| crystal | symmetry | case | theory | remark | result |
|---|---|---|---|---|---|
| Ti₂RhC | R-3m | (11-20) slab, d_slab = 5.9 Å | r2SCAN | - | E_vac − EF 3.52 eV |
| SrZn₃Ga₂ | P6/mmm | - | vdW-DF3-opt1 | - | D(E) averaged from about 0.4 eV below to about 0.4 eV above EF 0.347 states/eV per atom |
| Np₂Ni₂In | P4/mbm | - | r2SCAN | not the ground state | D(E) averaged from about 0.4 eV below to about 0.4 eV above EF 1.218 states/eV per atom; spin polarization near the Fermi level 49.07 %; maximum spin magnetic moment on a single atom 3.582 Bohr magnetons |
| CaMg₂Cu₂ | P-1 | - | PBEsol | - | D(E) averaged from about 0.4 eV below to about 0.4 eV above EF 0.479 states/eV per atom; Hill shear modulus 21.72 GPa; E_Hill 56.48 GPa; Poisson's ratio (Hill) 0.300; aggregate compressional wave velocity VP 4.702 km/s; polycrystalline shear wave velocity 2.513 km/s |
| Zr₄RuAlC₂ | P-6m2 | - | OFR2 | doubtful: it includes the strain energy of another functional's geometry | ΔHf -0.65 eV atom⁻¹ |
| CaPdGa₂Ge | I4mm | neutral Bᵢ center, 25-atom supercell | HSE03 | - | D(E) averaged from about 0.4 eV below to about 0.4 eV above EF 0.211 states/eV per atom |
| RuSeTe | P2₁/c | (010) slab, d_slab = 12.3 Å | optB86b-vdW | doubtful: it includes the strain energy of another functional's geometry | specific surface energy 1.29 J/m^2 |
| KBaMo6Te6 | P-6 | - | r2SCAN | - | Debye temperature from elastic constants 213.4 K |
| LaAuCu₄ | F-43m | - | HSE06 | - | D(E) averaged from about 0.4 eV below to about 0.4 eV above EF 0.382 states/eV per atom |
| ScHf₄Zn₅ | P4/mmm | (110) slab, d_slab = 9.2 Å | PBEsol | - | E_vac − EF 4.21 eV |
| BaRuIrAs₂ | I-4m2 | (100) slab, d_slab = 8.2 Å | r2SCAN | - | specific surface energy 1.16 J/m^2 |
| WRuCo₂ | P4/mmm | neutral W_Ru center, 32-atom cell, μi = μi(pure element) | HSE06 | doubtful: it includes the strain energy of another functional's geometry | formation energy E_f 1.02 eV |
| Co₈PdS₈ | I4/mmm | Zn_Co center, 1-in-16 replacement | r2SCAN | - | energy of substitution 0.88 eV |
| Cu₃AgAl₃ | P1 | - | EAM (force field) | - | volume per atom 15.0 A^3/atom |
| ordered Sn₀.₄Ge₀.₆Te | Cm | (010) slab, d_slab = 4.3 Å | HISS | - | IP 4.72 eV |
| Ba₅V₅O₁₄ | P-3m1 | Y_V center (site 1 of 3), 1-in-5 replacement | r2SCAN | - | D(E) averaged from about 0.4 eV below to about 0.4 eV above EF 0.218 states/eV per atom; spin polarization near the Fermi level 99.65 %; net μ_spin per cell 5 Bohr magnetons; maximum spin magnetic moment on a single atom 1.621 Bohr magnetons |